Computed values

rev-vdW-DF2 predicts that Hf₂SiGeTe₈ in Cm, monoclinic has an energy of mixing from HfGeTe4 and HfSiTe4 in the Cmc21 structure of 0.998 meV/atom.